Calculated properties

Q: What does DFT-r2SCAN give for a neutral La vacancy (VLa) in LaNiO3 (Imma, orthorhombic) (calculated in a cell of 40 atoms)?
A: The mean density of states in a window of roughly ±0.4 eV centred on EF is 0.228 states/eV per atom, the spin polarization around the Fermi energy is 40.66 %, the total spin magnetic moment of the cell is 5 μ_B and the maximum local spin moment is 0.827 μ_B.

Task: estimate the HSEsol result for AgAl6 (I4/mmm, tetragonal).
Answer: mean density of states in a window of roughly ±0.4 eV centred on EF 0.274 states/eV per atom

Q: What does DFT-PBEsol give for a neutral O vacancy (VO) in SrW4O12 (Im-3m, cubic) (calculated in a cell of 34 atoms) (remark: doubtful)?
A: The mean density of states in a window of roughly ±0.4 eV centred on EF is 0.225 states/eV per atom.

Q: What does DFT-r2SCAN give for neutral interstitial Au (Au_i) in AuInO2 (R-3m, rhombohedral) (calculated in a cell of 28 atoms)?
A: The mean density of states in a window of roughly ±0.4 eV centred on EF is 0.073 states/eV per atom.